First-principles data

[r2SCAN meta-GGA] wurtzite magnesium telluride, (20-21) slab (remark: may be polar): surface formation energy = 0.49 J m⁻²
[r2SCAN meta-GGA] MgTaOs2 (Fm-3m), (311) surface: surface formation energy = 2.76 J m⁻²
[r2SCAN meta-GGA] Al₃Ru₂Mn (P4/mmm, no. 123), (110) slab: surface formation energy = 2.12 J m⁻²
[r2SCAN meta-GGA] Fe₂W Laves phase, (10-13) slab: surface formation energy = 2.91 J m⁻²
[r2SCAN+rVV10] zinc-blende cadmium sulfide, (110) slab: surface formation energy = 0.58 J m⁻²
[r2SCAN meta-GGA] MgPd3P2 (C2/m), (201) surface: surface formation energy = 0.86 J m⁻²
[r2SCAN meta-GGA] Sn₃Os₂ (P-4c2, no. 116), (111) slab (remark: may be polar): surface formation energy = 1.53 J m⁻²
[r2SCAN meta-GGA] CoFe₃ (P4/mmm, no. 123), (111) slab: surface formation energy = 2.65 J m⁻²
[r2SCAN meta-GGA] IrFe₂ (Cmcm, no. 63), (021) slab: surface formation energy = 2.53 J m⁻²
[r2SCAN meta-GGA] AlFe₈Ta₂Ti (P3m1, no. 156), (01-11) slab: surface formation energy = 2.59 J m⁻²
[r2SCAN meta-GGA] Zn₃CuRh₂ (Cmmm, no. 65), (010) slab: surface formation energy = 1.73 J m⁻²
[r2SCAN meta-GGA] CaO₃ (Aea2, no. 41), (211) slab (remark: may be polar): surface formation energy = 1.04 J m⁻²
[r2SCAN meta-GGA] In₄Au₃La (P4/mmm, no. 123), (100) slab: surface formation energy = 0.82 J m⁻²
[r2SCAN meta-GGA] B (boron) (Pnnm, no. 58), (112) slab: surface formation energy = 2.42 J m⁻²
[r2SCAN meta-GGA] Mg2CoCr3S8 (R-3m), (11-23) surface (remark: may be polar): surface formation energy = 0.94 J m⁻²
[r2SCAN+rVV10] CaLiAs (Pnma, no. 62), (210) slab: surface formation energy = 0.92 J m⁻²
[r2SCAN meta-GGA] Pd₃BaP₂ (C2/m, no. 12), (10-1) slab: surface formation energy = 0.89 J m⁻²
[r2SCAN+rVV10] Co₂HgS₄ (Fd-3m, no. 227), (110) slab, no spin (remark: may be polar): surface formation energy = 1.09 J m⁻²
[r2SCAN meta-GGA] double perovskite CaBa₂TeO₆, (110) slab: surface formation energy = 1.24 J m⁻²
[r2SCAN meta-GGA] RuSrO₄ (I4₁/a, no. 88), (001) slab: surface formation energy = 0.44 J m⁻²
[r2SCAN+rVV10] K2TeCl6 (P21/c), (010) surface: surface formation energy = 0.20 J m⁻²
[r2SCAN meta-GGA] BeSiAsP (I212121), (103) surface: surface formation energy = 1.20 J m⁻²
[r2SCAN meta-GGA] perovskite NbCaO₃, (101) slab: surface formation energy = 1.35 J m⁻²
[r2SCAN meta-GGA] ordered In₀.₅Ga₀.₅N (I-42d, no. 122), (110) slab: surface formation energy = 1.72 J m⁻²
[r2SCAN+rVV10] Cd2SnO4 (Pbam), (110) surface: surface formation energy = 1.57 J m⁻²
[r2SCAN+rVV10] CuNaS₂ (P2₁/c, no. 14), (001) slab: surface formation energy = 0.37 J m⁻²
[r2SCAN meta-GGA] θ-dinickel silicide (P6₃/mmc, no. 194), (11-24) slab, no spin: surface formation energy = 2.00 J m⁻²
[r2SCAN+rVV10] NaAlTe2 (I4/mcm), (110) surface (remark: may be polar): surface formation energy = 0.79 J m⁻²
[r2SCAN meta-GGA] Bi₄Sr₈O₁₇ (Cm, no. 8), (11-1) slab (remark: perhaps lowered by a distortion): surface formation energy = 0.71 J m⁻²
[r2SCAN meta-GGA] LaAg3Ni4O12 (Im-3), (100) surface: surface formation energy = 1.96 J m⁻²
[r2SCAN meta-GGA] Ca2ZnGe3 (P63/mmc), (11-28) surface: surface formation energy = 0.79 J m⁻²
[r2SCAN meta-GGA] CaMgSi (Pnma), (102) surface: surface formation energy = 0.97 J m⁻²